β-Si3N4 (space group P6_3/m), pair made of antisite silicon on the nitrogen sublattice and interstitial hydrogen, charge -1, spin 1/2, on the N site with 3 Si at a mean 1.74 Å, about C1 symmetry, nucleus: N with 3 Si at 1.71 to 1.77 Å, 3.26 Å from the atom with the most spin | r2SCAN on HSE06 geometries (remark: this charge is never the stable one) | ¹⁴N quadrupole coupling constant e²qQ/h: -2.05 MHz | Voronoi spin population of the atom: 0.032 electrons
sinoite (Si2N2O), pair made of carbon incorporated on the nitrogen sublattice and a vacancy on the nitrogen sublattice, charge -1, spin 1/2, about C1 symmetry, nucleus: N with 3 Si at 1.70 to 1.75 Å, 1.75 Å from the atom with the most spin | r2SCAN on HSE06 geometries | ¹⁴N quadrupole coupling constant e²qQ/h: -2.14 MHz | Voronoi spin population of the atom: 0.051 electrons
h-BN, vacancy on the boron sublattice, at the measured lattice, charge -1, spin 1, about D3h symmetry, nucleus: N with 3 B at 1.44 to 1.47 Å, 2.45 Å from the atom with the most spin, mean of 6 alike | r2SCAN on HSE06 geometries | ¹⁴N quadrupole coupling constant e²qQ/h: -0.09 MHz | Voronoi spin population of the atom: 0.030 electrons
hexagonal GaN, interstitial hydrogen, charge 0, spin 1/2, about C3v symmetry, nucleus: N with 4 Ga at 1.94 to 1.96 Å, 2.43 Å from the atom with the most spin, mean of 3 alike | r2SCAN on HSE06 geometries (remark: this charge is never the stable one) | ¹⁴N quadrupole coupling constant e²qQ/h: -0.09 MHz | Voronoi spin population of the atom: 0.045 electrons
monoclinic HfO2 (space group P21/c), N on O's site next to N on O's site, charge +2, spin 1, on the O site with 3 Hf at a mean 2.08 Å and the O site with 3 Hf at a mean 2.08 Å, about C1 symmetry, nucleus: N with 1 N at 1.27 Å and 2 Hf at 2.22 to 2.26 Å, part of the defect and with the most spin | PBEsol on HSE06 geometries (remark: the sign means little, as η is near 1) | ¹⁴N quadrupole coupling constant e²qQ/h: 0.79 MHz
monoclinic Ga2O3, pair made of nitrogen incorporated on the oxygen sublattice and nitrogen incorporated on the oxygen sublattice, charge -1, spin 1/2, on the O site with 3 Ga at a mean 1.87 Å and the O site with 3 Ga at a mean 1.87 Å, about C2h symmetry, nucleus: N with 3 Ga at 1.85 to 1.90 Å, part of the defect and with the most spin, mean of 2 alike | r2SCAN on HSE06 geometries (remark: this charge is never the stable one) | ¹⁴N quadrupole coupling constant e²qQ/h: 0.71 MHz | Voronoi spin population of the atom: 0.479 electrons
wurtzite AlN (space group P63mc), C on N's site next to a vacancy of N, charge -1, spin 1/2, about Cs symmetry, nucleus: N with 4 Al at 1.86 to 1.91 Å, 1.9 Å from the atom with the most spin, mean of 2 alike | HSE06 (remark: the sign means little, as η is near 1) | ¹⁴N quadrupole coupling constant e²qQ/h: 0.27 MHz | η_EFG: 0.95
cubic Y2O3 (space group Ia-3), N on O's site, charge 0, spin 1/2, about C1 symmetry, nucleus: N with 4 Y at 2.29 to 2.42 Å, part of the defect and with the most spin | r2SCAN on HSE06 geometries | ¹⁴N quadrupole coupling constant e²qQ/h: 6.37 MHz | Voronoi spin population of the atom: 0.841 electrons
monoclinic ZrO2, nitrogen incorporated on the oxygen sublattice, charge 0, spin 1/2, on the O site with 3 Zr at a mean 2.09 Å, about C1 symmetry, nucleus: N with 3 Zr at 2.12 to 2.20 Å, part of the defect and with the most spin | r2SCAN on HSE06 geometries (remark: this charge is never the stable one) | ¹⁴N quadrupole coupling constant e²qQ/h: 6.46 MHz | Voronoi spin population of the atom: 0.828 electrons